compound	space group	system	functional	remark	result	observed
tetragonal SnSiGe2	I-42d, no. 122	ε_biax = +1.5% in the (001) plane	DFT-PBE	doubtful: the gap is so narrow that the bands may be inverted	electron effective mass m* 0.02 m_e	-
rhombohedral Mg4Zn3O7	R-3m, no. 166	uniaxially strained by +0.75% along [0001]	DFT-PBEsol	-	⟨ε_⊥⟩ -0.166 %	-
Cu2FeSSe2	P3m1	-	PET-OMat-S (machine-learned potential)	-	volume per atom 18.6 Å³/atom	-
Nb3Mo3PtAl	Pmm2	-2% uniaxial strain along [100]	DFT-PBEsol	-	electronic DOS in a window of about ±0.2 eV centered on the Fermi energy 1.125 states/eV per atom; energy relative to the unstrained structure 7.909 meV/atom; longitudinal stress in uniaxial tension (+) or compression (−) -7.828 GPa	-
HfZrPdP	P21/m	-	MACE-MPA-0 (machine-learned potential)	without LO-TO splitting	highest phonon wavenumber at q = 0 (without LO–TO splitting) 283 cm^-1	-
tetragonal BaCaTi2O6	P4/mmm, no. 123	constrained to the BaCaHf2O6 lattice	DFT (LDA)	-	calculated smallest valence-to-conduction band gap at the same k-point 1.683 eV	-
In2AlN3	Imm2	-3.6% uniaxial strain along [001]	DFT-PBEsol	-	calculated electronic band gap 0.62 eV	-
wurtzite AlN	P63mc	-0.75% biaxial strain in the (0001) plane	GW (G0W0@PBEsol)	-	calculated electronic band gap 5.93 eV	unstrained AlN (adamantine, P63mc): band gap = 6.2 eV (300 K)
orthorhombic SnGe	Imm2, no. 44	-	DFT-PBEsol	-	electronic DOS in a window of about ±0.2 eV centered on the Fermi energy 0.095 states/eV per atom	-
Janus PtSSe	-	P3m1 chemical order, 50% hetero-pairs	rev-vdW-DF2	-	electronic DOS in a window of about ±0.4 eV centered on the Fermi energy 0.182 states/eV per atom	-
hexagonal CoPd	P-6m2, no. 187	-	DFT-PBEsol	-	net spin moment 1.14 μB/atom	CoPd (phase not stated): saturation moment per atom = 1.16 μB
ScInS3	P3m1	-	GW (G0W0@PBE)	-	calculated smallest valence-to-conduction band gap at the same k-point 2.806 eV	-